Simulation summary

compound & system & method & remark & ⁶⁷Zn Fermi contact coupling constant [MHz] & ⁶⁷Zn hyperfine principal value (smallest in magnitude) [MHz] & principal value of A(⁶⁷Zn) with the second-largest magnitude [MHz] & principal ⁶⁷Zn hyperfine coupling constant of largest magnitude [MHz] \\
\hline
amorphous InGaZnO4 (cooled at 3 K/ps) & Zn atom (neighbours O at 1.93, 1.93, 2.04 and 2.05 Å; H at 1.74 Å; nearest metal In at 2.90 Å; 1.74 Å from the defect) at interstitial H (charge 0; as H on metal; nearest metals Zn at 1.7 Å, In at 2.4 Å, Ga at 2.5 Å, Ga at 2.6 Å and In at 3.0 Å) & r2SCAN meta-GGA & a learned potential made the glass; the isotropic part lacks core polarization; this form is never the stable one in HSE06 & -66.5 & -47.2 & -70.2 & -82.0 \\
amorphous gallium-zinc oxide (5:1 Ga:Zn) & Zn atom (neighbours O at 1.91, 1.91, 1.95 and 2.48 Å; nearest metal Ga at 3.02 Å; 4.51 Å from the defect) at an O vacancy (charge +1; the missing O was bonded to 3 Ga; nearest metals Ga at 1.7 Å, Ga at 1.8 Å, Ga at 2.3 Å, Ga at 3.4 Å and Ga at 3.4 Å) & LAK on r2SCAN geometries & not checked against measurements; a learned potential made the glass; the isotropic part lacks core polarization; this form is never the stable one in HSE06 & 10.8 & 9.6 & 10.7 & 12.2 \\
amorphous indium-zinc oxide (1:5 In:Zn) & Zn atom (neighbours O at 1.95, 2.01, 2.04 and 2.05 Å; nearest metal Zn at 2.78 Å; 2.26 Å from the defect) at an O vacancy holding one H (charge 0; as H on metal; the missing O was bonded to 1 In and 2 Zn; nearest metals In at 1.7 Å, Zn at 2.2 Å, Zn at 2.5 Å, Zn at 2.6 Å and Zn at 3.1 Å) & HSE06 on r2SCAN geometries & not checked against measurements; a learned potential made the glass; the isotropic part lacks core polarization; this form is never the stable one in HSE06 & -3.5 & -3.3 & -3.5 & -3.8 \\
amorphous In-Ga-Zn oxide (In:Ga:Zn = 1:3:6) & Zn atom (neighbours O at 1.89, 1.91, 2.12 and 2.15 Å; H at 1.71 Å; nearest metal Ga at 2.85 Å; 1.71 Å from the defect) at interstitial H (charge 0; as H on metal; nearest metals Zn at 1.7 Å, Zn at 1.7 Å, Ga at 2.5 Å, Zn at 2.9 Å and In at 3.4 Å) & r2SCAN meta-GGA & a learned potential made the glass; the structure isn't a minimum in HSE06; the isotropic part lacks core polarization; this form is never the stable one in HSE06 & -55.1 & -35.3 & -57.8 & -72.0 \\
amorphous Ga-Zn oxide (Ga:Zn = 1:2) & Zn atom (neighbours O at 1.92, 1.95, 2.00 and 2.12 Å; nearest metal Zn at 2.77 Å; 5.04 Å from the defect) at an O vacancy (charge +1; the missing O was bonded to 1 Ga and 3 Zn; nearest metals Ga at 2.0 Å, Zn at 2.1 Å, Zn at 2.3 Å, Zn at 2.4 Å and Zn at 3.5 Å) & r2SCAN meta-GGA & not checked against measurements; a learned potential made the glass; the isotropic part lacks core polarization; this form is never the stable one in HSE06 & 17.3 & 16.5 & 16.9 & 18.6 \\
amorphous 5:1:6 indium-gallium-zinc oxide & Zn atom (neighbours O at 1.92, 1.98, 1.98 and 2.00 Å; H at 1.70 Å; nearest metal Zn at 2.83 Å; 1.7 Å from the defect) at interstitial H (charge 0; as H on metal; nearest metals Zn at 1.7 Å, In at 2.3 Å, In at 2.5 Å, In at 3.1 Å and Zn at 3.2 Å) & HSE06 on r2SCAN geometries & a learned potential made the glass; the structure isn't a minimum in HSE06; the isotropic part lacks core polarization; this form is never the stable one in HSE06 & -61.3 & -38.5 & -66.7 & -78.5 \\
amorphous Ga-Zn oxide (Ga:Zn = 1:1) & Zn atom (neighbours O at 1.98, 2.01, 2.08 and 2.14 Å; nearest metal Ga at 2.91 Å; 2.14 Å from the defect) at an O vacancy (charge +1; the missing O was bonded to 2 Ga and 1 Zn; nearest metals Ga at 1.8 Å, Zn at 2.1 Å, Ga at 2.6 Å, Zn at 3.2 Å and Ga at 3.5 Å) & r2SCAN meta-GGA & not checked against measurements; a learned potential made the glass; the isotropic part lacks core polarization; this form is never the stable one in HSE06 & 51.1 & 46.4 & 48.7 & 58.3 \\
amorphous 1:1:2 indium-gallium-zinc oxide & Zn atom (neighbours O at 1.81, 1.89 and 1.91 Å; nearest metal In at 2.99 Å; 3.75 Å from the defect) at an O vacancy holding one H (charge 0; as H on metal; the missing O was bonded to 3 In and 1 Zn; nearest metals Zn at 1.9 Å, In at 2.2 Å, In at 2.8 Å, In at 3.4 Å and Zn at 3.8 Å) & r2SCAN meta-GGA & not checked against measurements; a learned potential made the glass; the isotropic part lacks core polarization; this form is never the stable one in HSE06 & -19.5 & -15.7 & -19.3 & -23.5 \\